First-principles data

Formula, Functional, Remark, Result
"hexagonal WC(10-10)/tetragonal TiH2(112), fit 3", r2SCAN+rVV10, -, work of separation 3.05 J/m²; shortest distance across 2.03 Å; contact potential 2.14 eV
orthorhombic CaSO4(010)/tetragonal ZnP2(001), r2SCAN+rVV10, -, work of separation 0.484 J/m²; shortest distance across 2.17 Å; interface dipole -0.457 eV
C2/m Ga2O3(100) on I-42d CuBSe2(110), r2SCAN+rVV10, -, work of separation 0.285 J/m²; shortest distance across 2.92 Å; interface dipole 0.359 eV
"cubic NaCl(100)/tetragonal SrS2(112), fit 3", r2SCAN+rVV10, -, work of separation 0.398 J/m²; shortest distance across 2.86 Å; interface dipole -0.430 eV
cubic CoSi2(110)/cubic MgO(100), r2SCAN+rVV10, this method failed a lab check: work of separation, work of separation 0.691 J/m²
Fm-3m BaSe(100) on Pnma Rb2ZnCl4(001), r2SCAN+rVV10, -, work of separation 0.303 J/m²; shortest distance across 3.20 Å; interface dipole 0.718 eV
cubic NaCl(100)/orthorhombic AgCu2PS4(010), r2SCAN+rVV10, -, work of separation 0.248 J/m²; shortest distance across 3.02 Å; interface dipole -0.132 eV
SiO2(101) [P4_12_12]/rhombohedral CdCl2(0001), r2SCAN+rVV10, -, work of separation 1.08 J/m²; shortest distance across 2.04 Å; interface dipole 3.25 eV
cubic BaSnO3(100)/tetragonal Ba3TiS5(001), r2SCAN+rVV10, -, work of separation 1.25 J/m²; shortest distance across 2.33 Å; interface dipole 0.828 eV
Re(0001)/SnO2-terminated BaSnO3(001) (cubic perovskite type) interface, r2SCAN+rVV10, this method failed a lab check: a work of adhesion's change between two substrates, work of separation 2.09 J/m²; work of adhesion (at most twice the metal's surface energy) 2.09 J/m²; contact angle 110 degrees
Fd-3m Si(100) on C2/c SrAl4O7(110), r2SCAN+rVV10, -, work of separation 2.03 J/m²; shortest distance across 1.72 Å; interface dipole 2.16 eV
cubic Pd(111)/rhombohedral Al2O3(0001), r2SCAN+rVV10, this method failed a lab check: work of separation, work of separation 1.62 J/m²
cubic GaP(110)/HfO2(010) [Pbca], r2SCAN+rVV10, -, work of separation 1.52 J/m²; shortest distance across 1.92 Å; interface dipole 0.495 eV
Fm-3m LaS(100) on Fm-3m ErAs(100), r2SCAN+rVV10, -, work of separation 1.79 J/m²; shortest distance across 2.89 Å; contact potential -2.02 eV
rhombohedral Sr3V2O8(0001)/4H SiC(11-20), r2SCAN+rVV10, -, work of separation 1.51 J/m²; shortest distance across 1.76 Å; interface dipole -4.25 eV
Fm-3m LiF(100) on Pnma MgB4(001), r2SCAN+rVV10, -, work of separation 0.593 J/m²; shortest distance across 2.02 Å; interface dipole -1.70 eV
orthorhombic Al4CO4(110)/tetragonal CuBS2(103), r2SCAN+rVV10, -, work of separation 0.729 J/m²; shortest distance across 1.44 Å; interface dipole -0.245 eV
W(110)/LiF(001) (rock salt type) interface, r2SCAN+rVV10, this method failed a lab check: a work of adhesion's change between two substrates, work of separation 0.350 J/m²; work of adhesion (at most twice the metal's surface energy) 0.348 J/m²; contact angle 156 degrees
orthorhombic Co2Si(001)/cubic CaSe(100), r2SCAN+rVV10, this method failed a lab check: work of separation, work of separation 0.950 J/m²
"tetragonal Ba4Sb2O(101)/rhombohedral Al2O3(01-12), fit 2", r2SCAN+rVV10, -, work of separation 1.06 J/m²; shortest distance across 1.80 Å; interface dipole -1.67 eV
rhombohedral AgScO2(0001)/monoclinic Ga2O3(100), r2SCAN+rVV10, -, work of separation 0.756 J/m²; shortest distance across 2.30 Å; interface dipole -0.251 eV
cubic MgO(100)/cubic LiZnN(100), r2SCAN+rVV10, -, work of separation 1.44 J/m²; shortest distance across 1.87 Å; interface dipole -0.525 eV
"P63/mmc Ti2AlN(0001) on 4H SiC(0001)B, fit 3", r2SCAN+rVV10, this method failed a lab check: work of separation, work of separation 6.33 J/m²
"monoclinic MoO2(010)/TiO2(101) [P4_2/mnm], fit 2", r2SCAN+rVV10, this method failed a lab check: work of separation, work of separation 2.51 J/m²
cubic ScS(100)/hexagonal Ti5Si3(10-10), r2SCAN+rVV10, -, work of separation 2.24 J/m²; shortest distance across 2.44 Å; contact potential -0.689 eV
"trigonal La2O3(0001)/SnSe(100) [Pnma], fit 2", r2SCAN+rVV10, -, work of separation 0.571 J/m²; shortest distance across 2.13 Å; interface dipole -0.889 eV
tetragonal Bi2O2Te(103)/trigonal BaMg2P2(0001), r2SCAN+rVV10, -, work of separation 1.02 J/m²; shortest distance across 1.96 Å; interface dipole 0.551 eV
tetragonal Nb3Si2(100)/hexagonal AlN(10-10), r2SCAN+rVV10, this method failed a lab check: work of separation, work of separation 2.51 J/m²
cubic Na(110)/hexagonal AlN(11-20), r2SCAN+rVV10, this method failed a lab check: work of separation, work of separation 0.749 J/m²
cubic CsF(100)/cubic CdS(100), r2SCAN+rVV10, -, work of separation 0.549 J/m²; shortest distance across 2.26 Å; interface dipole -1.97 eV
hexagonal CdS(11-20)/monoclinic ScTaO4(010), r2SCAN+rVV10, -, work of separation 0.882 J/m²; shortest distance across 2.29 Å; interface dipole 0.335 eV
tetragonal Sr2ZnN2(001)/orthorhombic Na3AgO2(001), r2SCAN+rVV10, -, work of separation 1.14 J/m²; shortest distance across 2.24 Å; interface dipole 1.46 eV